Calculated properties

Within PET-MAD-S 1.6 (machine-learned potential), Au5AgZn4 [P4/mmm] is found to have a B_0 of 104 GPa.
The (10-11) surface plane of GeSb2Se2Te2 [No. 166] (7.1 Å thick film) was studied in DFT (PBEsol), where its surface energy σ equals 0.30 J/m2.
Ni4CoFe [No. 25] was studied in PBEsol+DMFT, where its max. long-lived d moment (PM state) equals 2.341 μB and its max. instantaneous d moment equals 2.651 μB.
Within hybrid DFT (HSE06), the (100) surface plane of Nb2ScSi2 [No. 127] (6.9 Å thick film) is found to have a density of states within about 0.2 eV of the Fermi energy of 0.595 states/eV per atom.
Within SevenNet-l3i5 (machine-learned potential), SnTi4N2O [No. 187] is found to have a ΔE_f of -1.60 eV atom⁻¹.
A (110) film of AgZr2Hf (thickness t ≈ 9 Å) was studied in DFT (PBEsol), where its density of states within about 0.2 eV of the Fermi energy equals 1.294 states/eV per atom.
Neutral antisite Al on the Cu sublattice in AlCu2Sc3 [No. 123] (24-atom supercell) was studied in DFT (r2SCAN), where its density of states within about 0.4 eV of the Fermi energy equals 0.629 states/eV per atom.
The (110) surface plane of Sn2In3Au3 [No. 25] (4.8 Å thick film) was studied in hybrid DFT (HSE06), where its computed E_gap equals 0.00 eV.
The (110) surface plane of MnBaAs2O8 [No. 12] (8.9 Å thick film) was studied in PBEsol+U (remark: not the ground state; doubtful: it includes the strain energy of another functional's geometry), where its surface energy σ equals 0.89 J/m2.
Within PBEsol+U+SOC, HoCuAs2 [P4/nmm] is found to have a density of states within about 0.2 eV of the Fermi energy of 0.247 states/eV per atom, a largest atomic spin magnetic moment of 3.835 μB and a largest absolute orbital contribution to an atom's magnetic moment of 3.316 μB.
RbKGeI4 [No. 63] was studied in hybrid DFT (HSE06) (remark: doubtful: the cell and its end members may not have kept one structure), where its mixing energy relative to Rb2GeI4 and K2GeI4 in the I4/mmm structure equals 0.793 meV atom⁻¹.
Mn substituting for Fe in HfFe4Al8 [I4/mmm] (25% Mn) was studied in DFT-LDA, where its density of states within about 0.4 eV of the Fermi energy equals 0.685 states/eV per atom, its spin polarization near the Fermi level equals -6.62 %, its net spin magnetization integrated over the cell equals 4.602 μB and its largest atomic spin magnetic moment equals 1.302 μB.